Calculated properties

Ti6C3O2 in C2/m, (110) surface, 4.3 Å film
functional: HSE06
calculated band gap: 0.00 eV

Hg2SeTe in I-42d, (110) surface, 6.7 Å film
functional: HSEsol
calculated band gap: 1.32 eV

NaCdPS4 in I-4
functional: TASK
calculated band gap: 4.13 eV

Fe2Ge, (10-10) film, about 11 Å thick, with Co for the outermost Fe
functional: r2SCAN
calculated band gap: 0.00 eV

ordered Cd0.8Zn0.2S, (010) film, about 10 Å thick ({110} on the underlying cubic axes)
functional: HSE06
calculated band gap: 2.72 eV

PtK2As2(100) surface in #63, 12.6 Å film
functional: HSE06
calculated band gap: 0.57 eV

AlRu2Sc3(110) surface in #123, 6.9 Å film
functional: HSE06
calculated band gap: 0.00 eV

ordered Mg0.25Zn0.75Rh in #166
functional: r2SCAN+rVV10
calculated band gap: 0.00 eV

ordered Mg0.5Zn0.5S(11-20) surface in #156, 5.8 Å film
functional: HSE12
calculated band gap: 4.43 eV

ordered WS1.5Se0.5 in #8, sheet, 2 layers
functional: HSE06@PBE
calculated band gap: 1.74 eV

Bi4Se3O4 in #38
functional: evGW0@r2SCAN
calculated band gap: 1.29 eV

Al6MnSi2(10-10) surface in #189, 5.9 Å film
functional: HSE06
calculated band gap: 0.00 eV

Cu2Ba3Si4(001) surface in #12, 8.7 Å film
functional: HISS+SOC
calculated band gap: 0.00 eV

HfNAt in #59
functional: sX-LDA
calculated band gap: 1.52 eV

NiRhP(10-10) surface in #189, 10.2 Å film
functional: HSE06
calculated band gap: 0.00 eV

Zn4Ru in #87
functional: PBEsol+DMFT
calculated band gap: 0.00 eV

IrScY(001) surface in #62, 8.6 Å film
functional: HSE06
calculated band gap: 0.00 eV

La3RhSe2 in I4/mmm
functional: r2SCAN+SOC
calculated band gap: 0.00 eV

YCuSe2 in P3m1, (11-20) surface, 4.0 Å film
functional: N12-SX
calculated band gap: 2.87 eV

Al2GaPSb2(010) surface in #8, 4.2 Å film
functional: HSEsol
calculated band gap: 2.19 eV

ordered Cd0.8Hg0.2Se in #160
functional: HSE06
calculated band gap: 0.96 eV

ZrSc2N2(11-20) surface in #166, 6.4 Å film
functional: HSEsol
calculated band gap: 0.00 eV

Mo4Nb(010) surface in #69, 6.7 Å film
functional: r2SCAN
calculated band gap: 0.00 eV

PtCoFe2B2(110) surface in #42, 7.4 Å film
functional: HSE06
calculated band gap: 0.00 eV